Calculated properties

When ordered In0.5Al0.5P0.5Sb0.5 [Pmc21] is calculated with MS2 (remark: doubtful: it includes the strain energy of another functional's geometry), the heat of formation is -0.25 eV atom⁻¹.
We ran PBE0 on NbLi3S2Se2 [Cc] (ordering with Cc symmetry, 53% of pairs unlike) (remark: doubtful: a label or description may not fit the structure that was computed) and found that its calculated electronic band gap is 4.13 eV.
We ran GGA-PBEsol on BiCu2Ba2As [P-6m2] (1.5 GPa) and found that its near-Fermi-level density of states (DOS, window half-width ≈ 0.4 eV) is 0.237 states/eV per atom.
When PbMg2F6 [P-31m] is calculated with GGA-PBEsol, the compression modulus is 72 GPa.
When B7NP6 [I-4m2] (+3% biaxial strain in the (001) plane, other dimensions held) is calculated with r2SCAN-L, the conduction-band effective mass is 0.37 mₑ.
When TiGeO4 [I-4m2] is calculated with SevenNet-l3i5+D3(BJ) (machine-learned potential), the elastic modulus C44 is 53.00 GPa, the ν_H is 0.350, the isotropic aggregate V_P is 7.568 km s⁻¹, the polycrystalline shear wave velocity is 3.634 km s⁻¹ and the elastic Debye temperature θ_D is 543.5 K.
We ran BLYP+D3 on CClN [I4mm] (remark: doubtful: it relaxed to a cell whose proportions differ from the given one's by over 8%) and found that its hole effective mass (harmonic mean over directions) is 1.512 mₑ.
We ran rVV10 on Al2Cu2NiPtNb2 [P-4m2] and found that its near-Fermi-level density of states (DOS, window half-width ≈ 0.2 eV) is 0.584 states/eV per atom.